Q: What does DFT-r2SCAN give for an O atom (bonded to 2 In and 1 Zn; 2.88 Å from the defect) at an O vacancy holding one H (charge -1; as H on metal; the missing O was bonded to 1 Ga and 3 Zn; nearest metals Zn at 2.0 Å, Ga at 2.2 Å, Zn at 2.5 Å, Zn at 2.5 Å and Zn at 2.7 Å) in reduced-density amorphous InGaZnO4 (ρ = 5.53 g cm⁻³) (remark: such values missed their lab check; a learned potential made the glass; it may ionize in a larger cell; metals trap two of the electrons, and in HSE06 such forms are almost never as stable as charge +1)?
A: The ¹⁷O quadrupolar coupling constant C_Q is 4.88 MHz and the asymmetry parameter of the nuclear quadrupole interaction is 0.08.

Q: What does PBEsol ΔSCF on r2SCAN+rVV10 geometries give for an O atom (in C6H20HfN3O3Zr; bonded to H, Zr and Hf) of the adsorbed product of the step Zr-O-H* + Hf(NMe2)4 → Zr-O-Hf(NMe2)3* + HNMe2 (earlier: ZrCl4 binds at O-H and loses Cl as HCl, then H2O replaces the grafted group's Cl with OH, releasing HCl (three times)) on OH-terminated α-cristobalite SiO2(101) bearing 4.9 single Si–OH groups per square nanometer (coverage 0.61 per nm²) (remark: its lab check passed, but had no case like this; the product may have lower forms)?
A: The O 1s binding energy (referenced to the vacuum level of the adsorbate-free surface, calibrated to one measured line) is 537.66 eV and the O 1s BE shift from the substrate signal is -0.28 eV.

Task: estimate the r2SCAN+rVV10 result for a surface Hf atom (bonded to 5 O; 1.9 Å below the surface's top heavy atom; one of 3 alike) of bare amorphous HfO2 (remark: one small patch, and a learned potential made the glass).
Answer: shortest Hf–O bond length 1.91 Å and d_max(Hf–O) 2.19 Å

Q: What does r2SCAN+rVV10 give for ZrO2, tetragonal, S.G. P42/nmc, cation sites 6.25% Ga and 6.25% V (stress-free, one quasi-random Zr28Ga2V2O64 cell) (remark: not checked against measurements; the tetragonal cell is distorted, and is tetragonal only on average)?
A: The ε∞ (mean) is 5.09.